{"compound": "MoOsB4", "space_group": "Pmma", "method": "r²SCAN", "heat of formation [eV per atom]": -0.38}